Computed values

formula & case & method & remark & result \\
\hline
Y,Gd-codoped polar orthorhombic (Pca2_1) ZrO2 with Y on 3.12% and Gd on 3.12% of the cation sites and compensating vacancies on 1.56% of the O sites & stress-free, one quasi-random Zr30YGdO63 cell, single domain, axis 1 the long one and 3 along the polarization as counted from fluorite & hybrid DFT (HSE06) & not checked against measurements & piezoelectric constant e33 -1.27 C/m²; piezoelectric constant e31 -1.65 C/m²; piezoelectric constant e32 -1.69 C/m²; piezoelectric constant e15 -0.27 C/m²; piezoelectric constant e24 0.61 C/m² \\
Cd-substituted wurtzite ZnO (25% cation-site substitution) & (0001) film at -3% biaxial strain, one quasi-random Zn36Cd12O48 cell, single domain & r2SCAN+rVV10 & not checked against measurements & piezoelectric constant e33 1.08 C/m²; piezoelectric constant e31 -0.86 C/m²; piezoelectric constant e15 -0.69 C/m²; piezoelectric constant e31,f of a clamped film -1.41 C/m² \\
HfO2 (polar orthorhombic, No. 29) doped with Y and V on 6.25% and 6.25% of the cation sites respectively & stress-free, one quasi-random Hf28Y2V2O64 cell, single domain, axis 1 the long one and 3 along the polarization as counted from fluorite & r2SCAN+rVV10 & not checked against measurements; functionals disagree widely & piezoelectric constant e33 -1.22 C/m² \\
polar orthorhombic (Pca21) HfO2 with Ca on 6.25% of the cation sites and Nb on 12.5% of the cation sites & stress-free, one quasi-random Hf26Nb4Ca2O64 cell, single domain, axis 1 the long one and 3 along the polarization as counted from fluorite & DFT (LDA) & not checked against measurements; linear only in small strains & piezoelectric constant e33 -1.21 C/m²; piezoelectric constant e31 -1.35 C/m²; piezoelectric constant e32 -1.37 C/m²; piezoelectric constant e15 -0.08 C/m²; piezoelectric constant e24 0.94 C/m² \\
Hf0.5Zr0.5O2 (polar orthorhombic, No. 29) doped with Y and V on 9.38% and 9.38% of the cation sites respectively & stress-free, one quasi-random Hf13Zr13Y3V3O64 cell, single domain, axis 1 the long one and 3 along the polarization as counted from fluorite & r2SCAN+rVV10 & not checked against measurements; the polar phase is strongly distorted; functionals disagree widely & piezoelectric constant e33 -1.92 C/m² \\
polar orthorhombic (Pca21) HfO2 with La on 6.25% of the cation sites and V on 6.25% of the cation sites & stress-free, one quasi-random Hf28La2V2O64 cell, single domain, axis 1 the long one and 3 along the polarization as counted from fluorite & DFT (LDA) & not checked against measurements; functionals disagree widely & piezoelectric constant e33 -1.91 C/m² \\
wurtzite AlN with Mg on 25% of the cation sites and Hf on 25% of the cation sites, with the dopants filling adjacent basal planes in turn & stress-free, Al24Mg12Hf12N48 cell, single domain & r2SCAN+rVV10 & not checked against measurements & piezoelectric constant e33 1.50 C/m²; piezoelectric constant e31 -0.49 C/m²; piezoelectric constant e15 -0.41 C/m²; piezoelectric constant e31,f of a clamped film -1.23 C/m² \\
polar orthorhombic (Pca21) ZrO2 with Mg on 3.12% of the cation sites, compensating vacancies on 1.56% of the O sites and uncompensated vacancies on 3.12% of the O sites & stress-free, one quasi-random Zr31MgO61 cell, single domain, axis 1 the long one and 3 along the polarization as counted from fluorite & DFT (LDA) & not checked against measurements; functionals disagree widely & piezoelectric constant e33 -1.81 C/m² \\
wurtzite ZnO with Na on 8.33% of the cation sites and B on 8.33% of the cation sites & stress-free, one quasi-random Zn40Na4B4O48 cell, single domain & DFT (r2SCAN) & not checked against measurements & piezoelectric constant e33 1.40 C/m²; piezoelectric constant e31 -0.46 C/m²; piezoelectric constant e15 -0.44 C/m²; piezoelectric constant e31,f of a clamped film -1.18 C/m² \\
wz-Zn0.67Mg0.33O with Si and compensating vacancies on 2.08% and 2.08% of the cation lattice sites, respectively & stress-free, one quasi-random Zn30Mg16SiO48 cell, single domain & r2SCAN+rVV10 & not checked against measurements & piezoelectric constant e33 1.48 C/m²; piezoelectric constant e31 -0.66 C/m²; piezoelectric constant e15 -0.48 C/m²; piezoelectric constant e31,f of a clamped film -1.47 C/m² \\
wurtzite GaN co-doped with Mg (12.5% of cation sites) and Sn (12.5% of cation sites) & stress-free, one quasi-random Ga36Mg6Sn6N48 cell, single domain & hybrid DFT (HSE06) & not checked against measurements & piezoelectric constant e33 1.00 C/m²; piezoelectric constant e31 -0.47 C/m²; piezoelectric constant e15 -0.32 C/m²; piezoelectric constant e31,f of a clamped film -0.76 C/m² \\